compound; theory; d(Si–C) at the transition state for the bond being cleaved [Å]; rigid-slab imaginary frequency at the first-order saddle point, given as a positive number [cm-1]; net Bader charge of the adsorbate at the transition state [e]; change in forward activation energy on including zero-point energy [eV]
the reaction cyclo[CH(SiH3)CHCHCHCH]* → (Cp)* + SiH3* on Ni/Si-terminated NiSi(010) (axes b < a < c); rev-vdW-DF2; 2.73; 251; -1.14; -0.10